Simulation summary

Within HSE06 on r2SCAN geometries, an O atom (neighbours Zn at 2.04 Å (which has 4 O), In at 2.11 Å (4 O), In at 2.16 Å (5 O), In at 2.22 Å (6 O); 3.15 Å from the defect) at an O vacancy (charge +1; the missing O was bonded to 1 In and 2 Ga; nearest metals Ga at 2.2 Å, In at 2.3 Å, Ga at 2.9 Å, In at 2.9 Å and Zn at 3.6 Å) in amorphous form of InGaZnO4 (remark: a learned potential made the glass; this form is never the stable one in HSE06) is found to have a site-projected s spin magnetisation (PAW sphere) of 0.005 electrons and an α minus β p-electron population in the atom's PAW sphere of 0.053 electrons.